According to rev-vdW-DF2, the band of the symmetric C-H stretch of CH3 bonded to O (one mode per cell) at the reacting site after the step O-HfCl3* + MeOH → O-HfCl2(OMe)* + HCl (earlier: HfCl4 binds at O-H and loses Cl as HCl) on α-cristobalite SiO2(101) with 4.9 single silanols per nm² (1.6 nm² cell) (remark: not checked against measurements; the product may have lower forms) has an IR intensity per cell with the field normal to the surface of 1.5 km/mol.